Simulation summary

formula	symmetry	system	functional	remark	result
amorphous SiO₂ with a surface OH density of 4.1 nm⁻²	-	band of the antisymmetric Si-O stretch of O bonded to two Si (one mode per cell) at the reacting site after the step O-H* + SiMe3(NEt2) → O-SiMe2(NEt2)* + CH4, 1.5 nm² cell	r2SCAN+rVV10	not checked against measurements; one small patch, and a learned potential made the glass; the product may have lower forms	IIR per cell (E ⊥ surface) 300 km/mol
TiSi₂	#63	Sn interstitial (Snᵢ)	optB86b-vdW on r2SCAN geometries	not checked against measurements; it pushes an atom of Si off its site	dissolution energy of Sn, referenced to bulk Sn 5.76 eV
m-HfO₂	-	O-Ti pair (Oᵢ–Ti_Hf), charge -1, spin 1/2, about C1 symmetry, nucleus: Ti with 7 O at 1.86 to 2.52 Å, part of the defect, 3.61 Å from the atom with the most spin	r2SCAN on HSE06 geometries	this charge is never the stable one	atomic spin population (Voronoi partitioning) -0.001 electrons
SiH3Cl adsorbed on Si-terminated NbSi2(10-12) precovered with 3.9 N(CH3)2 per nm²	-	1.53 nm² cell	RPBE//rev-vdW-DF2	the same calculation in rev-vdW-DF2 missed its lab check on clean surfaces; an adsorbed state may be short-lived	energy of adsorption (negative = exothermic) 0.22 eV
O vacancy–N complex in the interface region of SiO₂ on Si(001), model no. 3	-	5.6 Å into the amorphous SiO2 from interface 1	HSE06	one site in one model	integrated spin density in charge state 0 1 μB; minimum bond length at the N atom (N–Si bond), charge state 0 1.699 Å; IAO-based partial atomic charge on N at total charge 0 -0.80 e; largest atomic Hirshfeld spin population, on N, charge state 0 0.78 μB
CH₃CH(CH₃)OH(ads) → CH₃C(CH₃)OH(ads) + H(ads) on Ru(0001) at a CO precoverage of 9.8 nm⁻²	-	1.02 nm² cell	harmonic transition-state theory on r2SCAN+rVV10//rev-vdW-DF2	the same calculation in rev-vdW-DF2 missed its lab check on clean surfaces' barriers; the barrier may be too high, as the path starts above the reactants' lowest state; the barrier may be too low, as DFT didn't follow the whole path; any barrier to entering the layer is left out; may be too fast, as any rise to the separated fragments isn't counted	log10 of the reactive sticking probability at 300 °C, assuming no blocking by the layer -3.1
amorphous In-Ga-Zn-O (In:Ga:Zn = 3:2:1)	-	O atom (bonded to 3 In and 1 Ga; 3.56 Å from the defect) at an O vacancy (charge 0; the missing O was bonded to 1 In, 1 Ga and 1 Zn; nearest metals Zn at 2.1 Å, In at 2.3 Å, Ga at 2.5 Å, Ga at 2.6 Å and Zn at 3.2 Å)	HSE06 on r2SCAN geometries	such values missed their lab check; a learned potential made the glass	C_Q(¹⁷O) -2.71 MHz
aqueous cleavage of the Si-Si bond of SiF-Si under the dimer of a nine-atom cage cut from Si(100) and capped with H (a cluster model of silicon) by water	-	3 further explicit waters, in pure water, an alternative to the lowest path found, associative path	ωB97M-V/C-PCM//B3LYP-D4	this method missed its lab check; rough, as a constrained structure stands in for a saddle	ΔG‡(25 °C, largest rise from reactants or any earlier minimum) 112.3 kJ mol⁻¹
zircon-type HfSiO₄	-	vacancy-Si pair (V_Hf–Si_Hf), charge 0, spin 1, about C1 symmetry, nucleus: Hf with 8 O at 1.99 to 2.37 Å, 2.37 Å from the atom with the most spin	HSE06	the isotropic part lacks core polarization	principal component of A(¹⁷⁷Hf) with the smallest absolute value -5.49 MHz; intermediate-magnitude principal value of the ¹⁷⁷Hf hyperfine tensor -5.66 MHz; ¹⁷⁷Hf principal hyperfine coupling constant (largest in magnitude) -6.33 MHz
ordered Mg₀.₂₅Zn₀.₇₅Se	#215	As incorporated on the Se sublattice (As_Se), an ordered alloy	HSE06	a charge may not be stable; a further charge may be stable; not checked against measurements	most positive thermodynamically stable charge state 2 e
substrate-free Hf₀.₅Zr₀.₅O₂ film with a thickness of 6 cation layers, cut parallel to the (100) plane of the polar Pca21 crystal	-	polar axis c, Hf and Zr in alternate planes, with 1 × (3 O replaced by 2 N) on each face per 26 Å² cell	r2SCAN+rVV10	not checked against measurements	diagonal component of the surface stress tensor along the 5.04 Å cell edge (tension positive) -2.78 N/m; transverse surface stress (90° to the 5.04 Å cell axis, tensile > 0) -1.66 N/m; magnitude of the shear component of the surface stress along the 5.04 Å axis 4.73 N/m
In-Zn-O in the amorphous phase (In:Zn at. ratio 1:5)	-	Zn atom (bonded to 4 O; to 5 O without the defect; 3.40 Å from the defect) at interstitial H (charge -1; as H on metal; nearest metals Zn at 1.6 Å, Zn at 1.8 Å, Zn at 2.2 Å, Zn at 3.3 Å and Zn at 3.3 Å)	HSE06 on r2SCAN geometries	such values missed their lab check; a learned potential made the glass; usually not the lowest form at this charge; includes a lasting rearrangement of the glass	⁶⁷Zn NMR quadrupolar coupling parameter C_Q -18.8 MHz
Sb-doped ZnSe (F-43m, 6.9×10²⁰ cm⁻³, 3.12% of Se sites substituted)	-	periodic array of neutral dopants, at the undoped r2SCAN lattice, site symmetry -43m	r2SCAN	not checked against measurements; another form is close in energy, and other methods may prefer it	calculated lattice-strain component of ΔEg upon doping -0.034 eV
VN	#187	vacancy-mediated migration of Mn, on N's site, paired with a vacancy of N	optB86b-vdW on r2SCAN geometries	not checked against measurements; a lower path may be missing; activation energies built on it missed their lab check	barrier to migration parallel to the (001) plane 3.20 eV; Em (3D), upper bound 4.16 eV; peak energy of the highest impurity–vacancy exchange step, measured from the most strongly bound impurity–vacancy pair 1.62 eV
amorphous In-Ga-Zn-O (In:Ga:Zn = 2:1:3)	-	O atom (bonded to 2 In and 2 Zn; 2.88 Å from the defect) at an O vacancy (charge 0; the missing O was bonded to 3 In and 1 Zn; nearest metals In at 2.2 Å, In at 2.3 Å, Zn at 2.4 Å, Zn at 3.2 Å and Zn at 3.2 Å)	r2SCAN	not checked against measurements; a learned potential made the glass; it may ionize in a larger cell; includes a lasting rearrangement of the glass; with the core hole its sign may differ	initial-state O 1s core-level binding energy shift relative to the O average in the defect-free film 0.71 eV; O 1s BE shift (initial state only, same atom, defective minus pristine) 0.14 eV
interstitial H in amorphous In-Sn oxide (In:Sn = 5:1)	-	mean over samples, Fermi level at the conduction band minimum, against ½H2	HSE06 (relaxed in HSE06)	a learned potential made the glass; the activation energy is too high, to judge by measurements on In-Ga-Zn oxides	E_f + Em (lowest formation energy, long-range migration barrier), q = +1 -0.34 eV
non-crystalline W₃₀Si₄₅N₂₅	-	melt-quenched, atoms at rest	PBEsol + Kubo-Greenwood	the same calculation in r2SCAN missed its lab check on glasses; the true value may be far higher, owing to localization; glasses richer in Si come out far too low; quenched so fast that a real film may be bonded otherwise; not fully relaxed; a learned potential made the glass	ρ_res 382 μΩ·cm
gaseous V(iPr)Cl3	-	name: trichloro(isopropyl)vanadium	binary-encounter-Bethe (BEB) theory on Hartree-Fock orbitals with an ωB97M-V threshold	not checked against measurements; its ionization threshold is unsure	total cross section for ionization by electron impact at 70 eV 19.3 Å²; total cross section for ionization by electron impact at 100 eV 18.9 Å²; total cross section for ionization by electron impact at 200 eV 15.1 Å²; total cross section for ionization by electron impact at 500 eV 8.87 Å²; total cross section for ionization by electron impact at 1000 eV 5.38 Å²
one adsorbed Pt atom on an Ag(100) substrate	-	-	RPBE	the same calculation in r2SCAN+rVV10 missed its lab check on barriers	Ed (hopping, easiest direction) 0.966 eV; E_exch, barrier for swapping with a top-layer atom 0.357 eV
amorphous In-Ga-Zn-O (In:Ga:Zn = 5:1:6)	-	O atom (bonded to 3 In and 1 Zn; 3.24 Å from the defect) at interstitial H (charge +1; as a hydroxyl; nearest metals In at 2.6 Å, In at 2.6 Å, Zn at 2.7 Å, Zn at 2.7 Å and In at 3.0 Å)	LAK on r2SCAN geometries	such values missed their lab check; a learned potential made the glass	C_Q(¹⁷O) 2.68 MHz
additional F atom in a-Ti₄₂C₁₇N₄₁	-	mean over cells, most stable site half filled in equilibrium with ideal F2 gas	r2SCAN	not checked against measurements; a site's energy may be too low, if the glass itself settled; a cell of the glass isn't fully settled; a most stable site has a host atom moved to another place, and a lower one may have been missed; the glass itself settled at a site, which makes this unsure; a learned potential made the glass	log₁₀[p_gas(25 °C)/bar] -147.3; log₁₀[p_gas(100 °C)/bar] -116.0; log₁₀[p_gas(400 °C)/bar] -60.6
ordered Ga₀.₈₇₅Al₀.₁₂₅As	#216	Ni incorporated on the Ga sublattice (Ni_Ga), an ordered alloy, on the 4a site with 4 As neighbours at a mean 2.46 Å	HSE06	this method missed its lab check	most positive thermodynamically stable charge state 0.00 e
bilayer of GaSe-type Ga2SSe (Se-Ga-Ga-S from the bottom) on HfS2 in AbC CbbC stacking	-	sites lettered from the bottom, anions in capitals, strained to a common lattice	optB86b-vdW	not checked against measurements; sensitive to the choice of valence shells	energy relative to AbC AccA stacking 67.09 meV per unit cell; vertical distance between the nearest atomic planes of adjacent layers 3.634 Å
rutile TiO2	P42/mnm	Os on Ti's site, charge +2, spin 1, about C2h symmetry, nucleus: O with 3 Ti at 1.90 to 1.97 Å, 5.44 Å from the atom with the most spin, mean of 2 alike	HSE06	-	¹⁷O A-tensor eigenvalue of smallest magnitude -0.89 MHz; ¹⁷O A-tensor eigenvalue of intermediate magnitude -0.92 MHz; ¹⁷O principal hyperfine coupling constant (largest in magnitude) -1.18 MHz; core-polarization contribution to the ¹⁷O isotropic hyperfine coupling constant -0.01 MHz